Task: estimate the r²SCAN+rVV10 result for gamma-indium monoselenide.
Answer: calculated E_gap 0.8 eV
As measured, it has a band gap of 1.25 eV (γ, single crystal, 298 K, PL peak energy, exfoliated multilayer flake about 20 nm thick, photoluminescence).

Q: What does linear response in r²SCAN give for TmTa2B6 (space group P6/mmm)?
A: The dimensionless e-ph coupling constant is 0.41.